{"formula": "zinc-blende GaP", "sg": "F-43m", "case": "Cu on Ga's site, charge 0, spin 1, about C3v symmetry, nucleus: Cu with 4 P at 2.27 to 2.32 Å, part of the defect and with the most spin", "xc": "HSE06 hybrid DFT", "remark": "sensitive to the k-mesh", "net unpaired spin inside the atomic Voronoi polyhedron [electrons]": 0.381, "atomic s spin population ρs (PAW sphere) [electrons]": -0.005, "PAW-sphere p spin population of the atom [electrons]": 0.032, "d contribution to the site's PAW-sphere spin magnetisation [electrons]": 0.287}
{"formula": "Al3Ti", "sg": "I4/mmm", "case": "free-standing 1.37 nm thick (112) film, D022 structure, 6 atomic layers", "xc": "PBEsol on rescaled r2SCAN geometries", "remark": "functionals differ widely on its moments", "max. site magnetic moment [Bohr magnetons]": 0.00}
{"formula": "bare Si(111), with adatoms and rest atoms (2×2)", "case": "surface Si atom (bonded to 3 Si, and to Cl of the adsorbate; 1.2 Å below the adsorbate-free surface's top heavy atom) beside reacted MoO2Cl2 (split into ClMoO2 (on Si) and Cl (on Si)), 0.65 nm⁻² coverage", "xc": "r2SCAN ΔSCF on r2SCAN+rVV10 geometries", "remark": "its lab check passed, but had no case like this; the real surface's full reconstruction is left out; other products may be lower", "ΔBE_initial(Si 2p3/2) vs. substrate peak [eV]": 0.61}
{"formula": "Hf0.5Zr0.5O2 + 12.5 at.% Eu (cation basis), orthorhombic Pbca, antipolar, with 3.12% of O sites empty to balance the dopant charge", "case": "0 GPa, Hf14Zr14Eu4O62 quasirandom supercell, single configuration", "xc": "r2SCAN+rVV10", "effective coordination number of Eu": 6.8, "mean bond distance of Eu to its bonded neighbours [Å]": 2.328, "effective coordination number of Hf": 6.6, "mean bond distance of Hf to its bonded neighbours [Å]": 2.126, "effective coordination number of Zr": 6.6, "mean bond distance of Zr to its bonded neighbours [Å]": 2.144}